DFT results

[r²SCAN] Sr2CaSbO6 (P2_1/c): C46 = 5.3 GPa
[r²SCAN] Zn3Ga3Al2 (P-1): C45 = -4.0 GPa, C46 = -5.5 GPa, C56 = -0.7 GPa
[r²SCAN] YAuIn3 (I4mm): C11 = 106 GPa, C12 = 57.3 GPa, C13 = 45.0 GPa, C33 = 134 GPa, C44 = 24.2 GPa, C66 = 29.9 GPa
[r²SCAN] Y2Ir intermetallic (Pnma): C11 = 106 GPa, C12 = 72.6 GPa, C13 = 42.7 GPa, C22 = 98.8 GPa, C23 = 72.7 GPa, C33 = 106 GPa
[r²SCAN] CaLaZn4 intermetallic (Immm): C11 = 101 GPa, C12 = 40.4 GPa, C13 = 36.6 GPa, C22 = 57.2 GPa, C23 = 38.6 GPa, C33 = 104 GPa
[r2SCAN+U] NiNb2O6 (C2/m): C11 = 313 GPa, C12 = 78.6 GPa, C13 = 153 GPa, C22 = 440 GPa, C23 = 91.0 GPa, C33 = 322 GPa
[r2SCAN+rVV10] Cu2Sb2Se5 (C2/m): C44 = 22.4 GPa, C55 = 8.8 GPa, C66 = 5.1 GPa, C15 = 1.0 GPa, C25 = -1.7 GPa, C35 = -5.7 GPa
[r²SCAN] Y2Ga3 intermetallic (Fdd2): C44 = 51.3 GPa, C55 = 48.7 GPa, C66 = 40.8 GPa
[r2SCAN+rVV10] C12H32Cl2CuN4O8 (P-1): C24 = -3.0 GPa, C25 = 0.1 GPa, C26 = -2.1 GPa, C34 = 3.0 GPa, C35 = -3.7 GPa, C36 = -0.6 GPa
[r2SCAN+rVV10] La3AsTe2 (C2/m): C44 = 52.2 GPa, C55 = 52.5 GPa, C66 = 36.6 GPa, C15 = -23.6 GPa, C25 = 23.9 GPa, C35 = 0.1 GPa
[r2SCAN+rVV10] C16H12O2 (P2_1): C44 = 10.6 GPa, C55 = 4.3 GPa, C66 = 3.3 GPa, C15 = -0.3 GPa, C25 = -0.7 GPa, C35 = -1.1 GPa
[r²SCAN] Zr3Co2Pd intermetallic (P4/mmm): C11 = 190 GPa, C12 = 90.7 GPa, C13 = 117 GPa, C33 = 213 GPa, C44 = 54.1 GPa, C66 = 54.3 GPa